- monoclinic Ag2Au2SnPbO4 (C2), (001)-plane biaxial strain: -1%: HSE06 theoretical band gap 1.45 eV
- dhcp palladium, +1.6% strain applied along the [11-20] axis: HSE12s theoretical band gap 0.00 eV [experiment: unstrained Pd (Fm-3m): band gap = 0 eV (a metal, no gap)]
- rhombohedral In4GaAsBi4 (R3m), lattice fixed to that of In4GaAsSb4: HSE06 theoretical band gap 0.00 eV
- tetragonal Nb4C3 (I4/mmm): HSE06 theoretical band gap 0.00 eV
- ReO3-type calcium hexafluorozirconate, (001)-plane biaxial strain: +2.4%: DD-RSH-CAM theoretical band gap 14.28 eV
- rhombohedral BaBi2Al2O7 (R32), (0001)-plane biaxial strain: +1.5%: PBEsol theoretical band gap 3.36 eV
- tetragonal ordered Hf0.5Zr0.5NbV2Ge2 (I4mm): HSE06 theoretical band gap 0.00 eV
- HgPbS2 (P-4m2): LDA theoretical band gap 0.32 eV
- YNbSe4 (C2/c), -1% biaxial strain in the (010) plane: r2SCAN (remark: doubtful: the gap is so narrow that the bands may be crossed or inverted) theoretical band gap 0.02 eV
- tetragonal MgCu2HfTe4 (I-42m), (001)-plane biaxial strain: -2%: r2SCAN theoretical band gap 0.98 eV
- cubic Zr2MoRu (Fm-3m): PBEsol+SOC theoretical band gap 0.00 eV
- orthorhombic NbRh5 (Cmmm), (001)-plane biaxial strain: +2.4%: r2SCAN+SOC theoretical band gap 0.00 eV
- tetragonal MgScNO (P4/mmm), uniaxially strained by +2.4% along [001], zero transverse strain: DD-RSH-CAM theoretical band gap 2.36 eV
- SrBaO4 (C2), on the lattice of SrCaO4: WC theoretical band gap 2.92 eV
- Sc2ZnIn (P4/mmm): WC theoretical band gap 0.00 eV
- orthorhombic Ta3Ti2W (Cmmm): HSE06 theoretical band gap 0.00 eV